{"compound": "Mg2CrMn3S8", "space_group": "R-3m", "system": "point defect P_S (next to 1 Mg and 3 Mn), 1 of 16 replaced", "method": "SevenNet-l3i5 (machine-learned potential)", "substitution energy E_sub [eV]": 1.23}
{"compound": "TiNbFe4", "space_group": "F-43m", "system": "Os substituting for Fe, 1 in 16", "method": "PBEsol", "substitution energy E_sub [eV]": 0.11}